cubic potassium antimonide, at 1 gigapascals by LDA (remark: doubtful) → direction-averaged hole mass mh (harmonic mean) 0.828 m0
rhombohedral NbTaLi2O6 in R-3, no. 148, uniaxial strain ∥ [1-100]: +2% by PW91 (remark: doubtful) → direction-averaged hole mass mh (harmonic mean) 1.859 m0
trigonal zinc silicon nitride in P3m1, no. 156, uniaxial strain ∥ [0001]: -1% by LDA → direction-averaged hole mass mh (harmonic mean) 0.749 m0, E(ε) − E(0) 1.290 meV atom⁻¹, stress along the uniaxial loading direction (positive for tension) -4.107 GPa
tetragonal SnSr2GeF8 in P4mm, no. 99 by rVV10 → direction-averaged hole mass mh (harmonic mean) 5.340 m0